DFT results

DD-PBE0 on HSE06 geometries run on wurtzite OZn, manganese on the zinc site, charge 0, spin 5/2, about C3v symmetry, nucleus: Mn with 4 O at 2.03 to 2.04 Å, part of the defect and with the most spin (remark: transition-metal guests' couplings missed their lab check; the orbital term is left out, and may be large) finished: isotropic ⁵⁵Mn hyperfine coupling a = -137 MHz, axial ⁵⁵Mn hyperfine coupling b (A∥ = a + 2b) = -0.04 MHz
PBEsol on HSE06 geometries run on tetragonal SrTiO3 in I4/mcm, Mn on Ti's site, charge -2, spin 5/2, about Ci symmetry, nucleus: Mn with 6 O at 2.08 to 2.09 Å, part of the defect and with the most spin (remark: transition-metal guests' couplings missed their lab check; some of the distortion may be the host's own; the orbital term is left out, and may be large) finished: isotropic ⁵⁵Mn hyperfine coupling a = -125 MHz, axial ⁵⁵Mn hyperfine coupling b (A∥ = a + 2b) = 0.95 MHz